Calculated properties

Within HSE06-D3//r2SCAN+rVV10, BF3 adsorbed on the amorphous SiO2 surface carrying 4.1 OH per square nanometre (coverage 0.69 per nm², reacted: split into BF2 (on O) and F (on Si), 1 B-F bond opened) (remark: the same calculation in r2SCAN+rVV10 missed its lab check; one small patch, and a learned potential made the glass; the surface is metastable, as it has a lower form; other products may be lower) is found to have a reactive adsorption energy from the gas (negative if exothermic) of -1.34 eV. Within PBEsol + transition-state theory with r2SCAN vibrations, substitutional Ni on the Al sublattice paired with a single Al vacancy in Ni5Al3 (Cmmm, No. 65) (in the setting with a < b) (remark: the same calculation in r2SCAN missed its lab check on diffusion in compounds; a lower form of the defect may exist) is found to have a log10 of the defect's own diffusion coefficient in cm²/s at 300 °C (along c) of -15.3. One Ne atom in amorphous SiCN:H with a hydrogen content of 39 at.% (simulation cell Si36N22C28H54) (one cell's bottleneck, ring composition 13 Si, 10 C, 3 N, center 2 Å from the nearest unperturbed host atom, shortest guest–host distance 2.12 Å (Ne–H)) was studied in r2SCAN+rVV10 (remark: the glass is a bond-switching model), where its length of the hop over the barrier equals 5.5 Å, its largest net move of an atom of the glass in the hop over the barrier equals 0.0 Å, its barrier of that single hop from its shallower side (at coarser settings) equals 0.26 eV and its barrier of that single hop from its deeper side (at coarser settings) equals 0.29 eV. A Cl atom (bonded to Zn, and to In of the surface) of intact adsorbed ZnCl2 on bare, unpassivated amorphous InGaZnO4 (θ = 0.86 nm⁻²) was studied in r2SCAN+rVV10 (remark: one small patch, and a learned potential made the glass), where its bond length Cl-Zn equals 2.38 Å, its bond length Cl-In (to the surface) equals 2.61 Å and its height above the adsorbate-free surface's top heavy atom equals 0.4 Å. The reaction [C2H3O2]* + Hf(NMe2)4 → NMe2* + [C2H3O2]Hf(NMe2)3 (Hf(NMe2)4 = tetrakis(dimethylamido)hafnium) at a full inhibitor layer of acetic acid (bound by AcOH + NH2* → C2H3O2* + NH3; 4.3 per nm²), less one molecule per cell, on amorphous Si3N4 surface with 4.3 NH2 nm⁻² and 4.3 NH nm⁻² (lateral cell area: 1.16 nm²) was studied in HSE06-D3(BJ)//r2SCAN+rVV10 (remark: not checked against measurements; its edge-sharing tetrahedra may be unusually reactive; one patch of a glass that a learned potential made; the separated products may be too high; the slab has a lower form), where its reaction energy (from the separated reactants to the separated products) equals -0.89 eV. La on Hf's site in a stack of monoclinic HfO2(010) between W(110) electrodes (2.6 Å from the electrode's outer plane at interface 1, at a site bonded to 5 O, 9.4×10¹³ per cm²) was studied in LAK (remark: one site in one model; only its sign was checked against measurements), where its shift of the electron barrier (positive if the effective work function rises) equals 0.06 eV. monoclinic (P21/c) HfO2 with Gd on 6.25% of the cation sites and compensating vacancies on 1.56% of the O sites (clamped to the polar phase's (111) plane at -1% biaxial strain, in its own lowest orientation, one quasi-random Hf30Gd2O63 cell) was studied in PBEsol (remark: not checked against measurements; the monoclinic phase is strongly distorted), where its mean static permittivity (at fixed strain) equals 22.9, its static permittivity normal to the film (at fixed strain, with its long axis at about 55° to the film's normal, its twofold axis at about 55° to the film's normal and the normal within its acute angle) equals 22.3, its mean optical permittivity equals 4.90, its lowest principal static permittivity (at fixed strain) equals 16.9, its middle principal static permittivity (at fixed strain) equals 22.0 and its highest principal static permittivity (at fixed strain) equals 29.7. Within ωB97M(2)//PBE0-D3(BJ), the gas-phase reaction ZrCp(OtBu)3 → ZrCp(OH)(OtBu)2 + Me2C=CH2 (remark: not checked against measurements) is found to have an activation enthalpy at 298 K (one step) of 249.2 kJ/mol. The reaction GeH4(g) → GeH3* + H* (dissociative adsorption) at facing atoms of two dimer rows (bare Si and bare Si) on clean Si(001)-(2×1) (2.36 nm² slab cell) was studied in rev-vdW-DF2//r2SCAN+rVV10 (remark: not checked against measurements; a state with two lone dangling bonds may have a lower, spin-polarized form), where its reaction energy (from the separated reactants to the product) equals -1.75 eV. Within rev-vdW-DF2//r2SCAN+rVV10, MoCl5 adsorbed on a full inhibitor layer of butylamine (bound by BuNH2 → C4H10N* + ½ H2; 6.1 per nm²), less one molecule per cell, on bare W(110) slab (lateral cell area: 1.48 nm²) (remark: not checked against measurements; it binds more strongly between the inhibitors; the adsorbed precursor is ionized, so this holds only at about one per cell) is found to have a molecular adsorption energy (negative if bound) of -1.47 eV. the reaction Ir(MeCp)(cod)(g) + 9/2 CH3CH(CH3)OH(g) → Ir(s) + 9/2 CH3C(CH3)O(g) + 7 C2H4(g) (cod: 1,5-cyclooctadiene) was studied in rev-vdW-DF2 (remark: this method missed its lab check, putting depositions too far uphill), where its electronic reaction energy equals 5.00 eV, its reaction free energy with each gas at 1 bar (200 °C) equals -1.13 eV, its reaction free energy with each gas at 1 bar (300 °C) equals -2.25 eV and its reaction free energy with each gas at 1 bar (400 °C) equals -3.37 eV. Within r²SCAN, a Ga atom (bonded to 4 O; 3.52 Å from the defect) at an O vacancy holding one H (charge +1; as H on metal; the missing O was bonded to 3 In; nearest metals In at 2.0 Å, In at 2.5 Å, Zn at 2.8 Å, In at 2.9 Å and In at 3.3 Å) in amorphous 4:2:3 indium-gallium-zinc oxide (remark: not checked against measurements; a learned potential made the glass; without the cell's charged background, about 0.2 eV higher per unit of positive charge; with the core hole its sign may differ) is found to have an initial-state Ga 1s binding-energy shift (relative to its element's mean in the defect-free film) of 0.17 eV and an initial-state Ga 1s binding-energy shift (relative to the same atom without the defect) of 0.05 eV. the post-reaction complex for the gas-phase ligand metathesis TiI4 + Al(CH3)3 → Ti(CH3)I3 + Al(CH3)2I (S = 0) was studied in ωB97X-D3(BJ), where its Ti-I distance (bond that the reaction breaks) equals 2.78 Å, its Ti-I Mayer bond order (bond that the reaction breaks) equals 0.71, its Al-C distance (bond that the reaction breaks) equals 5.23 Å, its Al-C Mayer bond order (bond that the reaction breaks) equals 0.00, its Ti-C distance (bond that the reaction forms) equals 2.05 Å and its Ti-C Mayer bond order (bond that the reaction forms) equals 1.22. Within PBEsol, the band of the Ge-H stretch of GeH bonded to three Ge (2 modes per cell) at the reacting site after the step SiH3CH3(g) → SiH2CH3* + H* (at two bonded surface atoms (bare Ge and bare Ge)) on H-terminated Ge(110) (apart from the reaction site) (lateral cell size 1.4 nm²) (remark: the product may have lower forms) is found to have a mean length of the stretching bonds of 1.554 Å. Within RPBE + transition-state theory with a kT/h prefactor, a Si dangling bond (backed by two Ge and one Si) near the interface of HfO2/SiO2 on Si0.75Ge0.25(001) strained to Si (0.6 Å into the Si0.75Ge0.25 from interface 4, the lower (001) face of Si0.75Ge0.25 against SiO2, total charge 0, reaction: Si-F + H2O → Si-OH + HF) (remark: one path at one site in one model; not checked against measurements) is found to have a log10 of the zero-point-corrected forward rate per second (at 125 °C) of -4.4, a log10 of the zero-point-corrected forward rate per second (at 400 °C) of 2.9, a log10 of the zero-point-corrected reverse rate per second (at 125 °C) of -2.0 and a log10 of the zero-point-corrected reverse rate per second (at 400 °C) of 4.3. W single atom on defective free-standing graphene with one C vacancy was studied in RPBE on r2SCAN+rVV10 geometries (remark: not checked against measurements; leaving the opening costs more), where its barrier to pass through the sheet from where it lands equals 4.13 eV. The reaction SiH3CH3(g) → SiH3* + CH3* (dissociative adsorption) at the two atoms of one dimer (bare Ge and bare Ge) on otherwise H-passivated Si(001)-2×1 surface (2.36 nm² slab cell) was studied in HSE06-D3(BJ)//r2SCAN+rVV10 (remark: r2SCAN+rVV10 missed its lab check on barriers), where its activation barrier (from the adsorbed state) equals 1.50 eV, its transition-state energy (relative to the separated reactants) equals 0.90 eV, its reverse barrier equals 2.77 eV and its overall barrier (largest rise from any state to a later one) equals 1.50 eV. An O atom (neighbours Zn at 2.00 Å (which has 5 O), In at 2.03 Å (5 O), In at 2.05 Å (4 O); 2.31 Å from the defect) at an O vacancy (charge +2; the missing O was bonded to 2 In and 2 Zn; nearest metals In at 2.1 Å, Zn at 2.6 Å, Zn at 2.6 Å, In at 2.7 Å and Zn at 3.2 Å) in amorphous In-Zn oxide (In:Zn = 1:3) (1 eV broadening, energy scale calibrated to ZnO's measured peak) was studied in LAK with a full core hole on r2SCAN geometries (remark: such values missed their lab check; a learned potential made the glass; includes a lasting rearrangement of the glass), where its onset of the O K-edge absorption (where the cross-section reaches 0.25 Mb) equals 530.71 eV, its centroid of the O K-edge absorption (over 528 to 548 eV) equals 538.39 eV, its peak energy of the O K-edge absorption (1st of 4 peaks) equals 532.5 eV, its peak energy of the O K-edge absorption (2nd of 4 peaks) equals 535.2 eV, its peak energy of the O K-edge absorption (3rd of 4 peaks) equals 538.7 eV and its peak energy of the O K-edge absorption (4th of 4 peaks) equals 547.1 eV. The reaction HfCp(NMe2)3 → Hf(C5H5)(NMe2)2* + NMe2* (HfCp(NMe2)3 = (cyclopentadienyl)tris(dimethylamido)hafnium) at a full inhibitor layer of 2,2,6,6-tetramethyl-3,5-heptanedione (enol) (bound by Hthd → C11H19O2* + ½ H2; 1.9 per nm²) on bare Ru(0001) slab (lateral cell area: 1.57 nm²) was studied in rev-vdW-DF2//r2SCAN+rVV10 (remark: not checked against measurements; from a constrained structure, not a true saddle; the inhibitors move aside, over an unknown barrier), where its transition-state energy (relative to the separated reactants) equals 4.07 eV, its activation barrier (from the adsorbed state) equals 4.67 eV and its shift of the transition-state energy by the inhibitor (inhibited less uninhibited surface, each at its best site) equals 5.85 eV. the gas-phase dissociation GeMe3Br → GeMe2Br + CH3 was studied in B2GP-PLYP-D3(BJ)//ωB97X-D3(BJ) (remark: not checked against measurements), where its bond dissociation energy at 0 K equals 3.34 eV. Within LAK on r2SCAN geometries, an O atom (bonded to 3 Ga at 1.86 to 1.89 Å) in amorphous Ga2O3 (pristine, quenched model 4) (remark: such values missed their lab check; a learned potential made the glass) is found to have a quadrupole coupling C_Q of ¹⁷O of 5.37 MHz. the gas-phase dissociative ionization e⁻ + SH(OiPr) → S(OiPr) + H⁺ + 2 e⁻ was studied in r2SCAN-D4//ωB97X-D3(BJ) (remark: not checked against measurements), where its thermochemical threshold energy at 0 K equals 16.71 eV. Within LAK + Landauer transport, the (21-34) TB in MoP (WC structure) (remark: the same calculation in r2SCAN missed its lab check on pure metals' clean boundaries) is found to have a specific resistance of 1.95 fΩ m², a mean electron reflection probability of 57.6 % and a Landauer conductance per area of 0.2961 ×10¹⁵ S/m². testibiopalladite (PdSbTe) (at the r2SCAN equilibrium geometry) was studied in PBEsol, where its ballistic conductance per area (across the (001) plane) equals 0.400 ×10¹⁵ S/m², its ballistic conductance per area (across the (110) plane) equals 0.365 ×10¹⁵ S/m² and its ballistic conductance per area (across the (111) plane) equals 0.370 ×10¹⁵ S/m².